compound	space group	case	theory	result
SrMgPt2Si2	P-3m1	-	PET-OMAD-S (machine-learned potential)	G_VRH 46.06 GPa; modulus of elasticity (Hill average) 118.5 GPa; second-order elastic constant C11 199.0 GPa; second-order elastic constant C12 81.35 GPa; second-order elastic constant C13 50.20 GPa; second-order elastic constant C33 115.3 GPa
PbPtO4	P2/m	-	MACE-MPA-0 (machine-learned potential)	G_VRH 53.24 GPa; modulus of elasticity (Hill average) 132.7 GPa; polycrystalline Poisson's ratio ν (Hill average) 0.246; speed of sound (longitudinal, polycrystalline) 4.020 km/s; isotropic aggregate V_S 2.332 km/s; Debye temperature from elastic wave velocities 326.2 K
LiSr2PO	P4/mmm	-	PBEsol	G_VRH 45.53 GPa; modulus of elasticity (Hill average) 109.2 GPa; second-order elastic constant C11 141.6 GPa; second-order elastic constant C12 29.75 GPa; second-order elastic constant C13 26.78 GPa; second-order elastic constant C33 101.2 GPa
Al5N4As	Imm2	-	PET-OMat-S (machine-learned potential)	G_VRH 90.43 GPa; modulus of elasticity (Hill average) 225.2 GPa; polycrystalline Poisson's ratio ν (Hill average) 0.245; hardness (Vickers, empirical estimate) 13.65 GPa; speed of sound (longitudinal, polycrystalline) 8.660 km/s; isotropic aggregate V_S 5.032 km/s
Au2HgSnS3Te	Cm	-	PET-MAD-S 1.6 (machine-learned potential)	G_VRH 9.18 GPa; modulus of elasticity (Hill average) 24.52 GPa; polycrystalline Poisson's ratio ν (Hill average) 0.335; speed of sound (longitudinal, polycrystalline) 2.260 km/s; isotropic aggregate V_S 1.125 km/s; Debye temperature from elastic wave velocities 125.6 K
ZrNi2Si2	I4/mmm	at 7.5 GPa	PET-OMAD-S (machine-learned potential)	G_VRH 75.30 GPa; modulus of elasticity (Hill average) 200.8 GPa; second-order elastic constant C11 269.0 GPa; second-order elastic constant C12 141.2 GPa; second-order elastic constant C13 176.3 GPa; second-order elastic constant C33 286.9 GPa
In2BiSbS4	P2/m	-	PET-OMAD-S (machine-learned potential)	G_VRH 18.02 GPa; modulus of elasticity (Hill average) 48.27 GPa; polycrystalline Poisson's ratio ν (Hill average) 0.339; speed of sound (longitudinal, polycrystalline) 3.546 km/s; isotropic aggregate V_S 1.750 km/s; Debye temperature from elastic wave velocities 201.9 K
MgPbSnSe3	P3m1	-	PET-MAD-S 1.6 (machine-learned potential)	G_VRH 26.89 GPa; modulus of elasticity (Hill average) 69.08 GPa; second-order elastic constant C11 82.44 GPa; second-order elastic constant C12 34.26 GPa; second-order elastic constant C13 40.42 GPa; second-order elastic constant C33 86.29 GPa
Ra2SrWO6	C2/m	-	PBEsol	G_VRH 24.40 GPa; modulus of elasticity (Hill average) 68.26 GPa; polycrystalline Poisson's ratio ν (Hill average) 0.399; speed of sound (longitudinal, polycrystalline) 4.133 km/s; isotropic aggregate V_S 1.696 km/s
Pb4MgS3Se2	I4mm	-	PET-OMAD-S (machine-learned potential)	G_VRH 19.42 GPa; modulus of elasticity (Hill average) 51.54 GPa; second-order elastic constant C11 84.01 GPa; second-order elastic constant C12 54.06 GPa; second-order elastic constant C13 13.33 GPa; second-order elastic constant C33 117.3 GPa
Al2S2ClBr	Cm	-	rVV10	G_VRH 10.51 GPa; modulus of elasticity (Hill average) 26.60 GPa; polycrystalline Poisson's ratio ν (Hill average) 0.266
Ti2TaAlC2	P6_3mc	-	PET-OMat-S (machine-learned potential)	G_VRH 125.9 GPa; modulus of elasticity (Hill average) 303.3 GPa; second-order elastic constant C11 338.2 GPa; second-order elastic constant C12 83.70 GPa; second-order elastic constant C13 93.55 GPa; second-order elastic constant C33 324.1 GPa
Y3TiB8	P6/mmm	-	PET-OMAD-S (machine-learned potential)	G_VRH 162.9 GPa; modulus of elasticity (Hill average) 372.9 GPa; second-order elastic constant C11 409.3 GPa; second-order elastic constant C12 75.62 GPa; second-order elastic constant C13 67.62 GPa; second-order elastic constant C33 339.4 GPa
ordered BaS0.25Se0.75	P4/mmm	-	PET-OMAD-S (machine-learned potential)	G_VRH 21.20 GPa; modulus of elasticity (Hill average) 53.97 GPa; second-order elastic constant C11 66.19 GPa; second-order elastic constant C12 38.48 GPa; second-order elastic constant C13 13.77 GPa; second-order elastic constant C33 91.50 GPa
CdHgIn2F10	P-1	-	PBEsol	G_VRH 13.85 GPa; modulus of elasticity (Hill average) 36.03 GPa; polycrystalline Poisson's ratio ν (Hill average) 0.301; speed of sound (longitudinal, polycrystalline) 2.991 km/s; isotropic aggregate V_S 1.596 km/s
Mg2NbPd3	P4/mmm	-	MACE-MPA-0 (machine-learned potential)	G_VRH 53.58 GPa; modulus of elasticity (Hill average) 139.7 GPa; second-order elastic constant C11 188.2 GPa; second-order elastic constant C12 71.47 GPa; second-order elastic constant C13 96.76 GPa; second-order elastic constant C33 158.4 GPa
BaCu2P4	I4/mmm	-	MACE-MPA-0 (machine-learned potential)	G_VRH 10.76 GPa; modulus of elasticity (Hill average) 30.55 GPa; second-order elastic constant C11 70.29 GPa; second-order elastic constant C12 69.65 GPa; second-order elastic constant C13 49.83 GPa; second-order elastic constant C33 89.77 GPa
ordered In0.5Ga0.5Sb	Cm	-	PBEsol	G_VRH 23.63 GPa; modulus of elasticity (Hill average) 60.56 GPa; polycrystalline Poisson's ratio ν (Hill average) 0.281; hardness (Vickers, empirical estimate) 3.569 GPa; speed of sound (longitudinal, polycrystalline) 3.709 km/s; isotropic aggregate V_S 2.046 km/s
LiAgAl2S4	I-42m	-	PBEsol	G_VRH 21.96 GPa; modulus of elasticity (Hill average) 58.81 GPa; second-order elastic constant C11 80.32 GPa; second-order elastic constant C12 59.67 GPa; second-order elastic constant C13 47.22 GPa; second-order elastic constant C33 80.15 GPa
ZrTeS4	C2/m	-	PET-OMAD-S+D3(BJ) (machine-learned potential)	G_VRH 28.12 GPa; modulus of elasticity (Hill average) 68.87 GPa; polycrystalline Poisson's ratio ν (Hill average) 0.225
Ti5Au	Cmmm	-	PET-MAD-S 1.6 (machine-learned potential)	G_VRH 30.92 GPa; modulus of elasticity (Hill average) 84.96 GPa; polycrystalline Poisson's ratio ν (Hill average) 0.374; speed of sound (longitudinal, polycrystalline) 4.649 km/s; isotropic aggregate V_S 2.085 km/s; Debye temperature from elastic wave velocities 272.4 K
CsNaHgSe2	I-4m2	-	PET-OMat-S (machine-learned potential)	G_VRH 8.85 GPa; modulus of elasticity (Hill average) 22.65 GPa; second-order elastic constant C11 39.01 GPa; second-order elastic constant C12 8.44 GPa; second-order elastic constant C13 9.49 GPa; second-order elastic constant C33 24.33 GPa
BaVNiP2	I-4m2	-	SevenNet-0 (machine-learned potential)	G_VRH 32.30 GPa; modulus of elasticity (Hill average) 86.05 GPa; second-order elastic constant C11 128.2 GPa; second-order elastic constant C12 73.14 GPa; second-order elastic constant C13 66.10 GPa; second-order elastic constant C33 107.0 GPa
KLaTl2I6	R3	-	SevenNet-0 (machine-learned potential)	G_VRH 1.49 GPa; modulus of elasticity (Hill average) 4.22 GPa; second-order elastic constant C11 12.85 GPa; second-order elastic constant C12 10.54 GPa; second-order elastic constant C13 7.47 GPa; second-order elastic constant C33 8.57 GPa